| Formula | Space group | System | Functional | net μ$_{spin}$ per cell [μB] | max. atomic spin moment m$_s$ [μB] |
|---|---|---|---|---|---|
| K$_2$TiNbO$_6$ | P4mm | bismuth replacing titanium, 1/4 substitution | HSE03 | 2.999 | 0.437 |